Simulation summary

monoclinic Ga2Se2S (space group Cc, monoclinic)
functional: r2SCAN shifted to the HSE06 gap
calculated onset above band gap: 0.15 eV
onset of direct absorption at 10 per μm: 3.49 eV
direct absorption at 589 nm: 0.00 per μm
efficiency of an ideal solar cell 0.5 μm thick by direct absorption: 14.5 %

trigonal CsRb2I3 (space group P-3m1, trigonal)
functional: r2SCAN+rVV10
distance to the next valence band: 0.00 eV

monoclinic MoP2O7 (space group C2, monoclinic)
functional: r2SCAN+U
nearest neighbours (P–O): 1.51 Å
nearest neighbours (Mo–O): 1.99 Å

monoclinic NiCu2Al2 (space group C2/c, monoclinic)
functional: r2SCAN
states at the Fermi level per eV per atom of its element (Ni 3d): 0.42
states at the Fermi level per eV per atom of its element (Cu 3d): 0.096
states at the Fermi level per eV per atom of its element (Al 3p): 0.32

K2CdNiCl6 (space group R-3m)
functional: r2SCAN+U+rVV10
mean Bader charge (K): 0.90 e
mean Bader charge (Cd): 1.22 e
mean Bader charge (Ni): 1.17 e
mean Bader charge (Cl): -0.70 e

tetragonal RuPd3Al4 (space group P4/mmm, tetragonal)
functional: r2SCAN
bulk modulus: 182 GPa

monoclinic UBr2F2 (space group C2/m, monoclinic)
functional: r2SCAN+rVV10
site moments (U): 1.73 μB

orthorhombic InTiF5 (space group Immm, orthorhombic)
functional: r2SCAN+U
energy above hull: 85 meV/atom
density: 3.19 g/cm³